Simulation summary

compound, space group, theory, result
Na3Ca3AlP4, P63mc, r²SCAN, shortest Al–P bond length 2.36 Å; shortest Na–P bond length 2.81 Å; shortest Ca–P bond length 2.95 Å
MnZr(AsO₄)₂, #119, r2SCAN+U, shortest As–O bond length 1.68 Å; shortest Zr–O bond length 2.15 Å; shortest Mn–O bond length 2.19 Å
NaHgCl₃, #62, r2SCAN+rVV10, shortest Hg–Cl bond length 2.34 Å; shortest Na–Cl bond length 2.71 Å
OsSbS, #14, r²SCAN, shortest Os–S bond length 2.33 Å; shortest Sb–S bond length 2.61 Å
SrGaAlS₄, #125, r²SCAN, shortest Al–S bond length 2.25 Å; shortest Ga–S bond length 2.30 Å; shortest Sr–S bond length 3.16 Å
BaNi₃V₂O₈(OH)₂, #166, r2SCAN+U, shortest O–H bond length 0.98 Å; shortest V–O bond length 1.66 Å; shortest Ni–O bond length 1.95 Å; shortest Ba–O bond length 2.84 Å
δ′-SrSiO₃, -, r²SCAN, shortest Si–O bond length 1.59 Å; shortest Sr–O bond length 2.44 Å
MoO₃, #129, r²SCAN, shortest Mo–O bond length 1.70 Å
RbSmMgS₃, #11, r2SCAN+rVV10, shortest Mg–S bond length 2.38 Å; shortest Sm–S bond length 2.73 Å; shortest Rb–S bond length 3.35 Å
In₂GeSe₄, #12, r2SCAN+rVV10, shortest In–Se bond length 2.70 Å; shortest Ge–Se bond length 2.79 Å
Ge(SO₄)₂, #15, r2SCAN+rVV10, shortest S–O bond length 1.41 Å; shortest Ge–O bond length 1.85 Å
coesite (SiO₂), -, r²SCAN, shortest Si–O bond length 1.60 Å
Ba2AlH7, C2/c, r²SCAN, shortest Al–H bond length 1.73 Å; shortest Ba–H bond length 2.58 Å
Ba₂GeTe₄, #40, r2SCAN+rVV10, shortest Ge–Te bond length 2.60 Å; shortest Ba–Te bond length 3.37 Å
HgBeTe₂, #122, r2SCAN+rVV10, shortest Be–Te bond length 2.45 Å; shortest Hg–Te bond length 2.82 Å
K₄CoO₄, #137, r2SCAN+U, shortest Co–O bond length 1.81 Å; shortest K–O bond length 2.73 Å
K₂Pb₂O₃, #199, r²SCAN, shortest Pb–O bond length 2.18 Å; shortest K–O bond length 2.83 Å
RbLuS₂, #166, r2SCAN+rVV10, shortest Lu–S bond length 2.70 Å; shortest Rb–S bond length 3.28 Å
Ge4Te3Se, P2/c, r2SCAN+rVV10, shortest Ge–Se bond length 2.59 Å; shortest Ge–Te bond length 2.78 Å
C₁₄H₈Ag₂N₈, #2, r2SCAN+rVV10, shortest C–H bond length 1.08 Å; shortest C–N bond length 1.17 Å; smallest carbon–carbon separation d_min 1.38 Å; shortest Ag–N bond length 2.11 Å
CsErS₂, #166, r2SCAN+rVV10, shortest Er–S bond length 2.74 Å; shortest Cs–S bond length 3.45 Å
Ba₄GaSbO₈, #65, r²SCAN, shortest Ga–O bond length 1.93 Å; shortest Sb–O bond length 2.00 Å; shortest Ba–O bond length 2.67 Å
Ba2H3Br, P-3m1, r²SCAN, shortest Ba–H bond length 2.60 Å; smallest hydrogen–hydrogen separation d_min 2.82 Å; shortest Ba–Br bond length 3.46 Å
Al₁₁O₁₅N, #1, r²SCAN, shortest Al–O bond length 1.75 Å; shortest Al–N bond length 1.80 Å
CsCu₂Br₃, #63, r2SCAN+rVV10, shortest Cu–Br bond length 2.45 Å; shortest Cs–Br bond length 3.61 Å
HfBe₁₃, #226, r²SCAN, smallest beryllium–beryllium separation d_min 2.11 Å; shortest Hf–Be bond length 2.91 Å
Na₃Mn₂SbO₆, #12, r2SCAN+U, shortest Sb–O bond length 2.01 Å; shortest Mn–O bond length 2.21 Å; shortest Na–O bond length 2.35 Å
MoO₂F₂, #63, r2SCAN+rVV10, shortest Mo–O bond length 1.71 Å; shortest Mo–F bond length 1.85 Å
CaLaMgAl₂Si₃O₁₂(OH), #11, r²SCAN, shortest H–O bond length 0.99 Å; shortest Si–O bond length 1.59 Å; shortest Al–O bond length 1.83 Å; shortest Mg–O bond length 1.99 Å; shortest La–O bond length 2.34 Å; shortest Ca–O bond length 2.35 Å
KTaB₂O₆, #31, r²SCAN, shortest B–O bond length 1.35 Å; shortest Ta–O bond length 1.84 Å; shortest K–O bond length 2.84 Å
Ce₂O₂S, #164, r²SCAN, shortest Ce–O bond length 2.39 Å; shortest Ce–S bond length 3.01 Å
Li2CdSiO4, Pmn21, r²SCAN, shortest Si–O bond length 1.64 Å; shortest Li–O bond length 1.94 Å; shortest Cd–O bond length 2.17 Å